Computed values

We ran ωB97M-V/SMD//B3LYP-D4 with no outer waters on the aqueous conversion of [Ca(C6H6O7)(H2O)5] (dodecahedral, singlet, ligand bound by 1 alcohol OH and 2 carboxyl O, protonated at carboxyl O and coordinated alcohol O) to [Ca(C6H6O7)(H2O)6] (capped trigonal prismatic, singlet, ligand bound by 1 carboxyl O, protonated at alcohol O and carboxyl O) (balanced by liquid water; ligand, in any protonation state: citrate) (remark: not checked against measurements) and found that its standard-state Gibbs free energy change (25 °C) is 17.0 kJ mol⁻¹.

We ran r2SCAN-D4/SMD//B3LYP-D4 with no outer waters on the aqueous conversion of [CoI2(H2O)4] (octahedral, quartet) to [CoI2(H2O)3] (trigonal bipyramidal, quartet) (stoichiometry completed with H₂O(l)) (remark: not checked against measurements) and found that its standard-state Gibbs free energy change (25 °C) is -2.8 kJ mol⁻¹.

We ran LC-ωPBE-D3(BJ)/SMD//B3LYP-D4 with no outer waters on the aqueous conversion of [Hg(NH2OH)(OH)(H2O)2]⁺ (distorted seesaw, singlet, ligand bound by 1 amine N, protonated at O on N) to [Hg(NH2OH)(OH)(H2O)]⁺ (T-shaped, singlet, ligand bound by 1 amine N, protonated at O on N) (balanced by liquid water; ligand, in any protonation state: hydroxylamine) (remark: not checked against measurements) and found that its standard-state Gibbs free energy change (25 °C) is -3.2 kJ mol⁻¹.

We ran LC-ωPBE-D3(BJ)/SMD//B3LYP-D4 with no outer waters on the aqueous conversion of [CeF4(H2O)3]⁻ (distorted capped trigonal prismatic, doublet) to [CeF4(H2O)2]⁻ (octahedral, doublet) (stoichiometry completed with H₂O(l)) (remark: not checked against measurements) and found that its standard-state Gibbs free energy change (25 °C) is -15.4 kJ mol⁻¹.

We ran LC-ωPBE-D3(BJ)/SMD//B3LYP-D4 with no outer waters on the aqueous conversion of [ReO3(C2HO4)(H2O)2] (distorted octahedral, singlet, ligand bound by 1 carboxyl O, protonated at carboxyl O) to [ReO2(C2O4)(OH)(H2O)] (octahedral, singlet, ligand bound by 2 carboxyl O) (balanced by liquid water; ligand, in any protonation state: oxalate) (remark: not checked against measurements) and found that its standard-state Gibbs free energy change (25 °C) is 4.4 kJ mol⁻¹.

When the aqueous conversion of [Ru(C2HO4)(H2O)5]⁺ (octahedral, singlet, ligand bound by 1 carboxyl O, protonated at carboxyl O) to [Ru(C2HO4)(H2O)4]⁺ (octahedral, singlet, ligand bound by 2 carboxyl O, protonated at carboxyl O) (balanced by liquid water; ligand, in any protonation state: oxalate) is calculated with LC-ωPBE-D3(BJ)/SMD//B3LYP-D4 with no outer waters (remark: not checked against measurements), the standard-state Gibbs free energy change (25 °C) is 0.9 kJ mol⁻¹.

We ran PBE0-D3(BJ)/SMD//B3LYP-D4 with no outer waters on the aqueous conversion of [Fe(C2H8N2)3]³⁺ (octahedral, doublet, ligand bound by 6 amine N) to [Fe(C2H8N2)3]³⁺ (octahedral, sextet, ligand bound by 6 amine N) (ligand, in any protonation state: ethylenediamine) (remark: not checked against measurements) and found that its standard-state Gibbs free energy change (25 °C) is -5.4 kJ mol⁻¹.

When the aqueous conversion of [Pb(C4H3O6)(H2O)]⁻ (distorted seesaw, singlet, ligand bound by 1 alcohol O, 1 alcohol OH and 1 carboxyl O, protonated at coordinated alcohol O) to [Pb(C4H3O6)]⁻ (trigonal pyramidal, singlet, ligand bound by 1 alcohol O and 2 carboxyl O, protonated at alcohol O) (balanced by liquid water; ligand, in any protonation state: L-tartrate) is calculated with LC-ωPBE-D3(BJ)/SMD//B3LYP-D4 with no outer waters (remark: not checked against measurements), the standard-state Gibbs free energy change (25 °C) is -17.0 kJ mol⁻¹.

We ran LC-ωPBE-D3(BJ)/SMD//B3LYP-D4 with no outer waters on the aqueous conversion of [Mo(C4H3O6)(OH)(H2O)2] (octahedral, triplet, ligand bound by 1 alcohol O and 2 carboxyl O, protonated at alcohol O) to [MoO(C4H4O6)(H2O)3] (octahedral, singlet, ligand bound by 1 alcohol O and 1 carboxyl O, protonated at alcohol O and carboxyl O) (balanced by liquid water; ligand, in any protonation state: L-tartrate) (remark: not checked against measurements) and found that its standard-state Gibbs free energy change (25 °C) is 34.6 kJ mol⁻¹.

When the aqueous conversion of [WO(C7H4O3)(OH)2(H2O)] (distorted octahedral, singlet, ligand bound by 1 carboxyl O and 1 phenolic O) to [WO2(C7H5O3)(OH)(H2O)] (octahedral, singlet, ligand bound by 1 carboxyl O and 1 phenolic O, protonated at carboxyl O) (balanced by liquid water; ligand, in any protonation state: salicylate) is calculated with ωB97M-V/SMD//B3LYP-D4 with no outer waters (remark: not checked against measurements), the standard-state Gibbs free energy change (25 °C) is -8.0 kJ mol⁻¹.

We ran ωB97M-V/SMD//B3LYP-D4 with no outer waters on the aqueous conversion of [GeF(OH)(H2O)2] (seesaw, singlet) to [GeF(OH)(H2O)] (trigonal pyramidal, singlet) (stoichiometry completed with H₂O(l)) (remark: not checked against measurements) and found that its standard-state Gibbs free energy change (25 °C) is -15.5 kJ mol⁻¹.

When the aqueous conversion of [AsO2(HPO4)(OH)]²⁻ (tetrahedral, singlet, ligand bound by 1 phosphoryl O, protonated at phosphoryl O) to [As(PO4)(OH)4]²⁻ (trigonal bipyramidal, singlet, ligand bound by 1 phosphoryl O) (balanced by liquid water; ligand, in any protonation state: phosphate) is calculated with LC-ωPBE-D3(BJ)/SMD//B3LYP-D4 with no outer waters (remark: not checked against measurements), the standard-state Gibbs free energy change (25 °C) is 26.1 kJ mol⁻¹.

When the aqueous conversion of [Cd(C2H8N2)2(H2O)2]²⁺ (distorted octahedral, singlet, ligand bound by 4 amine N) to [Cd(C2H8N2)2]²⁺ (tetrahedral, singlet, ligand bound by 4 amine N) (balanced by liquid water; ligand, in any protonation state: ethylenediamine) is calculated with ωB97M-V/SMD//B3LYP-D4 with no outer waters (remark: not checked against measurements), the standard-state Gibbs free energy change (25 °C) is 1.6 kJ mol⁻¹.

We ran ωB97M-V/SMD//B3LYP-D4 with no outer waters on the aqueous conversion of [Pt(C2H7NO)2]²⁺ (square planar, singlet, ligand bound by 2 alcohol OH and 2 amine N, protonated at coordinated alcohol O ×2) to [Pt(C2H7NO)2(H2O)2]²⁺ (square planar, singlet, ligand bound by 2 amine N, protonated at alcohol O ×2) (balanced by liquid water; ligand, in any protonation state: ethanolamine) (remark: not checked against measurements) and found that its standard-state Gibbs free energy change (25 °C) is 23.2 kJ mol⁻¹.

We ran ωB97M-V/SMD//B3LYP-D4 with 12 explicit outer waters and a learned potential's vibrations on the aqueous conversion of [Mo(H3SiO4)(OH)3(H2O)] (trigonal bipyramidal, triplet, ligand bound by 1 O, protonated at O ×3) to [Mo(H3SiO4)(OH)3(H2O)2] (octahedral, triplet, ligand bound by 1 O, protonated at O ×3) (balanced by liquid water; ligand, in any protonation state: silicate) (remark: not checked against measurements; unsure by about 10 kJ/mol) and found that its standard-state Gibbs free energy change (25 °C) is 8.0 kJ mol⁻¹.

When the aqueous conversion of [Co(C2H6NO)(H2O)4]²⁺ (octahedral, singlet, ligand bound by 1 alcohol O and 1 amine N) to [Co(C2H7NO)(OH)(H2O)3]²⁺ (octahedral, quintet, ligand bound by 1 alcohol OH and 1 amine N, protonated at coordinated alcohol O) (balanced by liquid water; ligand, in any protonation state: ethanolamine) is calculated with PBE0-D3(BJ)/SMD//B3LYP-D4 with no outer waters (remark: not checked against measurements), the standard-state Gibbs free energy change (25 °C) is 2.9 kJ mol⁻¹.